DFT results

## Y4In3Te8 (yttrium indium telluride) (C2/m)
r2SCAN+rVV10 results
occupation n_4d per Y atom: 1.8
occupation n_5s per In atom: 1.7
barycentre of the filled part of the In 5s band referenced to the Fermi energy: -3.94 eV
occupation n_5p per In atom: 1.4
occupation n_5s per Te atom: 1.7
barycentre of the filled part of the Te 5s band referenced to the Fermi energy: -11.61 eV

## Cs2RbK3I6 (cesium rubidium potassium iodide) (C2/m)
r2SCAN+rVV10 results
E above hull: 21 meV atom⁻¹
energy of cohesion: 2.87 eV/atom
volumetric mass density: 3.53 g/cm3
ΔE_f with SOC: -1.698 eV/atom

## Cs2TaI2Br4 (I4/mmm)
r2SCAN+rVV10 results
net magnetic moment μ: 0.1 μB/atom

## YFeSi3 (yttrium iron silicide) (I4mm)
r2SCAN results
ħω_p (intraband, unscreened): 3.67 eV
lowest of the three principal unscreened plasma energies: 3.32 eV
lowest volume plasmon energy E_p: 17.95 eV
solar absorptance of an opaque sample: 45 %
visible light transmittance of a 10 nm film: 18 %
width of the hyperbolic region: 0.00 eV